Computed values

According to DFT (r2SCAN), Ta5WMn4 [P4/mmm, tetragonal] has an average Bader charge of Ta of 0.73 e, an average Bader charge of W of -0.77 e and an average Bader charge of Mn of -0.72 e.

At the r2SCAN+rVV10 level, Sb2TeSe2 [R-3m] shows an average Bader charge of Sb of 0.85 e, an average Bader charge of Te of -0.52 e and an average Bader charge of Se of -0.59 e.

At the DFT (r2SCAN) level, Nb3Mo7 [C2/m, monoclinic] shows an average Bader charge of Nb of 0.64 e and an average Bader charge of Mo of -0.27 e.

At the r2SCAN+rVV10 level, RuI3Cl [Cmcm, orthorhombic] shows an average Bader charge of Ru of 0.72 e, an average Bader charge of I of -0.07 e and an average Bader charge of Cl of -0.52 e.